Formula  Symmetry  System  Theory  Result
Ga₃BNAs₃  Cm  (010) slab, 7.3 Å film  PET-OMat-S (machine-learned potential)  E_surf 0.21 J/m2
Sr2TeBr2  R-3m  sheet, 3 layers  TASK  CBM depth below vacuum 1.76 eV
CdZn₂STe₂  I4̄m2  neutral Zn interstitial, 30-atom cell  DFT (r2SCAN)  largest displacement of a host atom 1.919 Å
Ba₅V₅O₁₄  P3̄m1  Nb incorporated on the vanadium sublattice (site 2 of 3), 1 in 5  DFT (r2SCAN)  a-axis length 5.831 Å; unit-cell edge length c 12.02 Å; average bond length at the dopant site (6 nearest neighbors) 2.026 Å; change in cell volume per atom 1.880 %
Mg₄Zn₃O₇  Imm2  -  hybrid DFT (HSE06)  calculated width of the largest electronic gap close to E_F 4.107 eV; calculated occupied-unoccupied gap 4.107 eV
MgZn₂P₂  C2/m  -  SOGGA  average volume per atom 16.8 Å3/atom
RbGaCr2O8  C2/m  Sr substituting for Rb, 1 in 4  HISS  calculated width of the largest electronic gap close to E_F 2.593 eV; calculated occupied-unoccupied gap 0.398 eV; total spin moment m_s of the cell 1 Bohr magnetons; largest single-site spin moment (m_max) 0.509 Bohr magnetons
YSc₂CuAl₃Ge₂  Amm2  -  MACE-MPA-0 (machine-learned potential)  average volume per atom 18.0 Å3/atom
Ba₂Au₃Sn₄Ge  P4̄m2  neutral Sn-on-Au antisite (5-fold site), 30-atom cell, from the pure elements  DFT (r2SCAN)  E_f 0.87 eV
CdSnAsSb  R3m  (11-20) surface, 4.4 Å film  r2SCAN+SOC  CBM depth below vacuum 4.18 eV
In₂Ti₂O₇  C2/m  H incorporated on the O sublattice (2-fold site), 1 in 21  vdW-DF  total spin moment m_s of the cell 0.995 Bohr magnetons; largest single-site spin moment (m_max) 0.317 Bohr magnetons
Sc₄TiIr₅  P4/mmm  (110) slab, 8.7 Å film  HSEsol  E_vac − E_F 4.33 eV
Ge₃SiC  Cm  (010) slab, 5.5 Å film  DFT (PBEsol)  ionization potential (IP) 4.59 eV
UWC₂  Pnma  (001) slab, 16.5 Å film  PBEsol+SOC  E_vac − E_F 4.84 eV
VTiSi₄  F222  (110) slab, 8.1 Å film  DFT (PBEsol)  E_surf 2.61 J/m2
La₂PtSn₂  C2/m  (010) slab, 7.0 Å film  DFT (PBEsol)  DOS near E_F (about ±0.2 eV) 0.837 states/eV per atom